Computed values

- PbBi2S4 (Pnma, #62): r2SCAN+rVV10 enthalpy of formation -0.52 eV atom⁻¹
- As8S3 (R-3m): r2SCAN+rVV10 cell volume per atom 21.9 Å^3/atom
- NiSbAs (P213): r2SCAN+rVV10 enthalpy of formation -0.22 eV atom⁻¹
- LaRu2Al2B (P4/mmm, #123): r2SCAN meta-GGA rigidity modulus 99 GPa, Young's modulus E 240 GPa
- NdIrSi3 (I4mm): r2SCAN meta-GGA bulk modulus 135 GPa
- cubic potassium hexahydridosilicate: HSE06 with spin-orbit coupling computed E_gap 3.13 eV
- Sr4Zr3O10 (Pbca, #61): Boltzmann equation in r2SCAN off-diagonal share of the lattice thermal conductivity at 300 K from r2SCAN Boltzmann transport 35.33 %, mean relative phonon linewidth at 300 K (r2SCAN) 3.8 %
- AgCu2SbTe4 (I-4, #82): HSEsol enthalpy of formation -0.11 eV atom⁻¹
- CaPdP2O7 (Imma, #74): AMSET without the carriers' screening of phonons (r2SCAN's bands fitted to HSE06's, with spin-orbit coupling) μ_e (AMSET, 600 K) 0.0 cm2/V·s, maximum n-type power factor at 600 K (AMSET) 0.3 μW/(cm K²), AMSET-predicted Seebeck coefficient α at 600 K for 10¹⁹ cm⁻³ electron doping -522 uV/K, zT_max (n-type, 600 K, assumed κ_lat) 0.02, μ_e (AMSET, 600 K, second-best axis) 0.0 cm2/V·s, intrinsic electron–polar-phonon scattering rate at 600 K 1454.3 per ps
- CaMg2F6 (C2/m), (10-1) surface: r2SCAN meta-GGA ionization potential 8.66 eV
- ZrAsTe (Immm, #71): r2SCAN meta-GGA bulk modulus 69 GPa
- PrFeCo4 (P-6m2, #187): r2SCAN meta-GGA (remark: 4f moments left out) largest atom-resolved magnetic moment 2.91 μ_B, spontaneous magnetization 1.20 T, magnitude of the spin polarisation P at the Fermi energy 54 %, energy by which FM order is favored over the best competing order 73 meV per magnetic atom
- orthorhombic iron disilicide, temperature: 600, bands: hse06, doping: 19: Boltzmann transport at a constant relaxation time (r2SCAN's bands fitted to HSE06's, with spin-orbit coupling) Seebeck coefficient at 600 K and a hole concentration of 10¹⁹ cm⁻³ in the constant relaxation time approximation 371 uV/K, hole inertial (conductivity) effective mass at 600 K for p = 10¹⁹ cm⁻³ 0.59 m_e, Fermi surface complexity factor at a hole concentration of 10¹⁹ cm⁻³ and 600 K 1.9, maximum p-type power factor at 600 K (τ = 10 fs) 34.8 μW/(cm K²), doping-optimized p-type power factor along the most favorable axis at 600 K for a 10 fs scattering time 43.1 μW/(cm K²), p-type PF_best/PF_worst at 600 K and the optimal doping for the best axis 1.9
- Ba3(CO3)Cl4 (Pnma): r2SCAN meta-GGA bulk modulus 35 GPa
- ZnFe(CO3)2 (R-3): r2SCAN+U ρ 4.19 g/cm³, decomposition energy ΔE_d (compound minus competing phases) 0 meV atom⁻¹
- Ba2In7Ge (P-4m2): DFT (PBEsol) square-wire resistivity ρ (w = 8 nm, T = 300 K) 43.2 micro-ohm cm